1. N on O's site in amorphous Ga-Zn oxide (Ga:Zn = 2:1), at an O site originally bonded to Ga at 1.85 Å, Ga at 1.90 Å, Ga at 1.90 Å: DFT (r2SCAN) (remark: a learned potential made the glass; not checked against measurements, and a related check on crystals missed; a single hole may be bound too weakly; one site in one model) effective correlation energy U -0.19 eV
2. m-ZrO2(-111) surface hydroxylated with 4.5 bridge-bonded OH per nm², reaction O-Hf(NMe2)3* + H2O → O-Hf(NMe2)2(OH)* + HNMe2 (co-reactant's ligand exchange; following O-H* + Hf(NMe2)4 → O-Hf(NMe2)3* + HNMe2; the grafted Hf is bonded to two O of the surface), surface supercell of 1.33 nm²: r2SCAN+rVV10 (remark: this method missed its lab check on barriers; the barrier may be largely the molecule's release from another site) E_a from the adsorbed state 1.29 eV, transition state energy with respect to the isolated reactants 0.03 eV, reverse reaction barrier relative to the adsorbed product state 1.01 eV
3. bare α-Al2O3(0001), recoil ejection of Al from the surface, kick 25° from the outward normal at a random open azimuth to the Al atom, which has 3 Al-O bonds to the surface and is outermost, 1.37 nm² cell at 0 K: PBEsol on r2SCAN geometries (remark: not checked against measurements) unrelaxed removal energy of neutral Al (all atoms fixed) 14.70 eV
4. amorphous In-Zn oxide (In:Zn = 1:1), In atom (bonded to 5 O; 3.91 Å from the defect) at an O vacancy (charge 0; the missing O was bonded to 4 In; nearest metals In at 1.9 Å, In at 2.1 Å, In at 2.2 Å, In at 2.4 Å and Zn at 3.5 Å): DFT (r2SCAN) (remark: such values missed their lab check, which had only other elements; a learned potential made the glass; it may ionize in a larger cell) ¹¹⁵In NQCC (C_Q) 203 MHz, asymmetry parameter of the nuclear quadrupole interaction 0.22
5. formation of Br⁻ and neutral InBr2(py) by DEA to InBr3(py) in the gas phase, py: pyridine: B2GP-PLYP-D3(BJ)//ωB97X-D3(BJ) (remark: not checked against measurements) thermochemical reaction threshold ΔE(0 K) 0.27 eV
6. the reaction CH3C(C)CC(CH)CH3* → CH3C(C)CCCH3* + CH* on Ru(10-11): optB88-vdW//rev-vdW-DF2 (remark: the same calculation in rev-vdW-DF2 missed its lab check) forward barrier E_a,fwd, referenced to the adsorbed reactant 0.68 eV
7. gas-phase electron-impact dissociative ionization e + InClBr → InBr⁺ + Cl + 2e: B2GP-PLYP-D3(BJ)//ωB97X-D3(BJ) (remark: not checked against measurements) thermochemical reaction threshold ΔE(0 K) 11.04 eV
8. bare NiSi(010), in the setting Pnma, whose b is the shortest axis, etch step CCl4(g) → CCl2 (on 2 Ni) + 2 Cl (each on 1 Si), where the CCl2 is held only through its Cl, with no bond from its C to the surface (CCl4 breaking its C-Cl bond), 1.13 nm² cell: r2SCAN+rVV10 (remark: not checked against measurements; the surface is metastable, as it has a lower form) E_a from the adsorbed state 0.12 eV, TS energy relative to separated reactants -0.64 eV, overall barrier height, max(E_j − E_i) for state j after state i 0.12 eV
9. a-SiO2 with OH:Si = 1:6 (Si36O75H6 cell), reaction Si-OH + H2 → Si-H + H2O of one molecule with one Si-OH bond, for cleavage of one 1.6 Å bond chosen for its low final-state energy, with attack on Si bound to 4 O and the leaving-group O joining 1 H and 1 Si at 118°: r2SCAN+rVV10 (remark: this method missed its lab check on reaction energies; the glass is a bond-switching model) Gibbs energy of reaction Δ_rG (25 °C, by-product as a free gas, all partial pressures 1 bar) 1.03 eV, Gibbs energy of reaction Δ_rG (400 °C, by-product as a free gas, all partial pressures 1 bar) 0.89 eV, Gibbs energy of reaction Δ_rG (900 °C, by-product as a free gas, all partial pressures 1 bar) 0.76 eV
10. freestanding (10-10)-oriented film of wurtzite ZnO (P63mc, 6 cation layers thick), (2×1) surface cell of 34 Å², 1 H2O adsorbed per side: LDA on r2SCAN+rVV10 geometries (remark: not checked against measurements; sensitive to the arrangement of H) vacuum-level difference ΔE_vac between the two sides (absolute value) 0.01 eV
11. aqueous conversion of [Zr(C2H5O7P2)(OH)(H2O)4] (dodecahedral, singlet, ligand bound by 3 phosphoryl O, protonated at alcohol O and phosphoryl O) to [Zr(C2H6O7P2)(OH)2(H2O)2] (octahedral, singlet, ligand bound by 2 phosphoryl O, protonated at alcohol O and phosphoryl O ×2), balanced by liquid water; ligand, in any protonation state: 1-hydroxyethane-1,1-diphosphonate: ωB97M-V/SMD//B3LYP-D4 with 12 explicit outer waters and a learned potential's vibrations (remark: not checked against measurements; unsure by about 10 kJ/mol) Gibbs energy change under standard-state conditions at 25 °C 6.0 kJ mol⁻¹
12. isolated neutral Ne–I diatomic system, lowest state found, referenced to the free atoms: scalar-relativistic MP2 (remark: not checked against measurements) interatomic potential energy U(r) at r = 3 Å 0.040 eV
13. an O vacancy holding two H in amorphous InGaZnO4 of low density (5.24 g/cm³), Fermi level at the conduction band minimum, against ½O2 and ½H2: DFT (r2SCAN) (remark: a learned potential made the glass; not checked against measurements) formation energy standard deviation among defect sites, charge +2 0.25 eV, formation energy standard deviation among defect sites, charge 0 0.27 eV
14. gas-phase reaction AsH2(hmds) → AsH + SiMe3(NHSiMe3), hmds: bis(trimethylsilyl)amido: ωB97M(2)//PBE0-D3(BJ) (remark: not checked against measurements; the products need a change of spin) ΔH^‡(298 K), single step 184.3 kJ mol⁻¹
15. β-silicon carbide, K substitutional on C (K_C), charge state +3, free-carrier scattering neglected: HSE06 (partly with r2SCAN force constants) + T-matrix and Boltzmann transport (remark: the same calculation in r2SCAN missed its lab check on dopants that give free carriers; the defect's scattering is probably a little low; may not be converged in the phonon mesh; from a small supercell, whose images affect the defect strongly) lattice contribution to the thermal conductivity at 300 K with 1 × 10¹⁷ defects per cm³ 539 W/mK, phononic thermal conductivity at 300 K with 1 × 10¹⁸ defects per cubic centimeter 522 W/mK, phonon contribution to the thermal conductivity at 300 K with 1 × 10¹⁹ defects per cm³ 423 W/mK, lattice heat conductivity for 1 × 10²⁰ defects per cubic centimetre at 300 K 208 W/mK
16. rhombohedral indium monoselenide, interstitial Zn (Zn_i): DD-RSH-CAM (remark: a lower state may be missing; a charge may not be stable; this method missed its lab check on levels) ZPL (h⁺ capture at q = +1) 1.04 eV, lattice relaxation energy for hole capture by the +1 charge state 0.43 eV, luminescence band maximum for radiative capture of a hole by the defect with charge +1 0.61 eV, spectral width of the emission at T = 300 K (h⁺ capture, initial q = +1) 0.35 eV